DFT results

Task: estimate the r²SCANh result for a neutral N monovacancy (V_N) in monoclinic HfZr5N5 [C2/m, monoclinic].
Answer: change of the net moment by a vacancy 0.00 μB

Q: What does r2SCAN give for a neutral O monovacancy (V_O) in rhombohedral LaLuO2 [R-3m, rhombohedral]?
A: The change of the net moment by a vacancy is 0.00 μB.

Task: estimate the r2SCAN result for a neutral Se vacancy in Mg2SiSe4 [I-4].
Answer: change of the net moment by a vacancy 0.00 μB

Q: What does r2SCAN give for a neutral In vacancy in CuCd2InS4 [I-42m] (remark: unsure)?
A: The change of the net moment by a vacancy is 0.00 μB.

Q: What does r2SCAN give for a neutral Nb monovacancy (V_Nb) in cubic cadmium pyroniobate (Cd2Nb2O7) [Fd-3m, cubic]?
A: The change of the net moment by a vacancy is 1 μB.

Q: What does r²SCAN+rVV10 give for a neutral Se vacancy in CdGa4Sb4Se [R3m]?
A: The change of the net moment by a vacancy is 0.00 μB.

Q: What does r2SCAN give for a neutral O vacancy in BaGa(BO3)F2 [P63/m]?
A: The change of the net moment by a vacancy is 0.00 μB.

Task: estimate the r2SCAN result for a neutral O vacancy in Sc3IrO6 [R-3].
Answer: change of the net moment by a vacancy 0.00 μB

Q: What does r2SCAN give for a neutral Y monovacancy (V_Y) in tetragonal LaY5Ag4 [P4/mmm, tetragonal]?
A: The change of the net moment by a vacancy is 0.71 μB.

Q: What does r2SCAN give for a neutral Se monovacancy (V_Se) in cubic IrAsSe [P213, cubic]?
A: The change of the net moment by a vacancy is 0.00 μB.

Task: estimate the HSE06 result for a neutral S vacancy in Cd3ZnS4 [P-43m].
Answer: change of the net moment by a vacancy 0.00 μB

Q: What does r2SCAN give for a neutral Zn vacancy in Ca3Pd2Zn9 [Immm]?
A: The change of the net moment by a vacancy is 0.00 μB.

Q: What does r2SCAN give for a neutral Ga monovacancy (V_Ga) in monoclinic Sr2Rh3Ga9 [C2/c, monoclinic]?
A: The change of the net moment by a vacancy is 0.00 μB.

Task: estimate the r2SCAN result for a neutral Cu monovacancy (V_Cu) in hexagonal Pt9Cu3B5 [P-62m, hexagonal].
Answer: change of the net moment by a vacancy 0.00 μB

Q: What does r2SCAN give for a neutral N vacancy in Sc8ZrN6 [R-3]?
A: The change of the net moment by a vacancy is 0.00 μB.

Task: estimate the r2SCAN result for a neutral Ca vacancy in CaAg [Pm-3m].
Answer: change of the net moment by a vacancy 0.00 μB